Calculated properties

When the (11-20) surface of AlGa3P3As (R3m) (slab thickness = 7.8 Å) is calculated with PBEsol, the E_surf is 0.82 J/m^2. When the (110) surface of B3 AlSb (slab thickness = 8.7 Å) is calculated with PBEsol+D3 (remark: doubtful: it includes the strain energy of another functional's geometry), the E_surf is 0.73 J/m^2. When the (0001) surface of Mg2Au3 (P-3m1) (slab thickness = 16.8 Å) is calculated with LDA (remark: doubtful: it includes the strain energy of another functional's geometry), the E_surf is 1.00 J/m^2. When the (100) surface of FeB-type HfSi (Pnma) (10.3 Å film) is calculated with PBEsol, the E_surf is 2.69 J/m^2.